First-principles data

| Compound | Symmetry | measured | Method | Result |
|---|---|---|---|---|
| Li2MgSiO4 (lithium magnesium orthosilicate) | #82 | - | r2SCAN | density 2.64 g/cm³; energy above competing phases 27 meV/atom; cohesive energy 5.40 eV/atom |
| alpha-sodium metavanadate | - | density 2.91 g/cm³ (α, monoclinic, single crystal, calculated from measured cell, X-ray density) | r2SCAN | density 2.92 g/cm³; energy above competing phases -63 meV/atom; cohesive energy 5.36 eV/atom |
| As2O3 | R3m | As2O3 (cubic, Fd-3m): density 3.874 g/cm³ | rev-vdW-DF2 | density 3.62 g/cm³ |
| K2SrSnI6 | #10 | - | r2SCAN | density 3.23 g/cm³; energy above competing phases 82 meV/atom; cohesive energy 2.78 eV/atom |
| K3BiO4 | P-1 | - | PBE | density 4.06 g/cm³; energy above competing phases -47 meV/atom; cohesive energy 3.50 eV/atom |
| Na2Mo3O9 | #123 | - | r2SCAN | density 4.67 g/cm³; energy above competing phases 19 meV/atom; cohesive energy 5.35 eV/atom; states at Fermi level 0.15 per eV per atom |
| CeGdNi2 | #38 | - | r2SCAN | density 8.50 g/cm³; cohesive energy 4.61 eV/atom; states at Fermi level 1.07 per eV per atom |
| LiNiVO4 (lithium nickel vanadate) | #91 | LiNiVO4 (spinel, Fd-3m): density 4.328 g/cm³ (X-ray density) | r2SCAN+U | density 4.36 g/cm³; energy above competing phases -7 meV/atom |
| CaMgZrO4 | #26 | - | r2SCAN | density 4.46 g/cm³; energy above competing phases 80 meV/atom; cohesive energy 6.32 eV/atom |
| GdPt2Si | #62 | - | PBE | density 13.26 g/cm³; energy above competing phases -16 meV/atom; cohesive energy 5.96 eV/atom; states at Fermi level 0.42 per eV per atom |
| Ba4S3Cl2 | R-3m | - | r2SCAN | density 3.99 g/cm³; energy above competing phases 41 meV/atom; cohesive energy 4.74 eV/atom |
| Ba4Cu3SnO9 | #223 | - | r2SCAN | density 6.56 g/cm³; energy above competing phases 35 meV/atom; cohesive energy 4.87 eV/atom |
| Li2V5F12 | #148 | - | r2SCAN+U | density 3.51 g/cm³; energy above competing phases 103 meV/atom |
| ZrCu2Be3 | #65 | - | r2SCAN | density 5.87 g/cm³; energy above competing phases 27 meV/atom; cohesive energy 4.36 eV/atom; states at Fermi level 0.46 per eV per atom |
| Sb2Te3 (antimony telluride) | #129 | Sb2Te3 (R-3m): density 6.5 g/cm³ (300 K) | r2SCAN+D4 | density 6.77 g/cm³; energy above competing phases 180 meV/atom; states at Fermi level 0.47 per eV per atom |
| CsTlBr3 | Fm-3m | - | r2SCAN | density 4.80 g/cm³; energy above competing phases 9 meV/atom; cohesive energy 2.65 eV/atom |
| TiNiSi-type LaPtSn | #62 | - | r2SCAN | density 10.37 g/cm³; energy above competing phases 14 meV/atom; cohesive energy 5.44 eV/atom; states at Fermi level 0.67 per eV per atom |
| PbCu2O4 | #88 | - | r2SCAN | density 8.64 g/cm³; energy above competing phases 3 meV/atom; cohesive energy 3.96 eV/atom |
| NbReTe | #216 | - | r2SCAN | density 11.14 g/cm³; energy above competing phases 413 meV/atom; cohesive energy 5.41 eV/atom |
| RbV(CO3)2 | #166 | - | r2SCAN+rVV10 | density 3.46 g/cm³; energy above competing phases 10 meV/atom; cohesive energy 5.77 eV/atom |
| OH3Cl | #160 | - | PBE | density 1.24 g/cm³; energy above competing phases -35 meV/atom; cohesive energy 3.17 eV/atom |
| K3P (potassium phosphide) | #165 | - | r2SCAN | density 1.76 g/cm³; energy above competing phases -48 meV/atom; cohesive energy 1.84 eV/atom |
| MgHfF6 | Fm-3m | - | r2SCAN | density 4.18 g/cm³; energy above competing phases -10 meV/atom; cohesive energy 5.66 eV/atom |
| K4SnO4 | P-1 | density 3.12 g/cm³ | PBE | density 2.99 g/cm³; energy above competing phases -111 meV/atom; cohesive energy 3.64 eV/atom |